Crystal	Space group	System	Functional	Remark	Result
InAl3P4	P-43m	Cu on In's site, an ordered alloy	DD-RSH-CAM	this method missed its lab check	highest stable charge 0.00 e; lowest stable charge -2 e
Al8SbAs7	F-43m, no. 216	I substituting for As (I_As), ordered compound, not a random alloy, Wyckoff site 4b, 4 × Al at d_avg = 2.48 Å	DD-RSH-CAM	a further charge may be stable	highest stable charge 2 e; lowest stable charge 0.00 e
indium antimonide	-	Li substituting for In (Li_In)	DD-RSH-CAM	a further charge may be stable; this method missed its lab check	highest stable charge 0.00 e; lowest stable charge -2 e
MgZnO2	Pmc2_1, no. 26	Gd substituting for Mg (Gd_Mg), ordered phase of the alloy	r2SCAN with HSE06 band edges	a further charge may be stable; this method missed its lab check	highest stable charge 1 e; lowest stable charge 0.00 e
Zn4SeS3	P-43m, no. 215	Na substituting for Zn (Na_Zn), ordered phase of the alloy	r2SCAN with HSE06 band edges	a further charge may be stable; this method missed its lab check	highest stable charge 0.00 e; lowest stable charge -1 e
Aurivillius-phase strontium bismuth tantalate	Cmc2_1, no. 36	As substituting for O (As_O), lattice site of multiplicity 8 and Wyckoff letter b, bonded to 1 Ta, bond lengths averaging 1.89 Å	r2SCAN with HSE06 band edges	this method missed its lab check	highest stable charge 7 e; lowest stable charge -1 e
tetragonal BaTiO3	P4mm	Sc on Ba's site	r2SCAN with HSE06 band edges	the perfect host is probably unstable at 0 K; a further charge may be stable; this method missed its lab check	highest stable charge 1 e; lowest stable charge 0.00 e
1T-hafnium disulfide	-	Mo substituting for Hf (Mo_Hf)	DD-RSH-CAM	a charge may not be stable	highest stable charge 2 e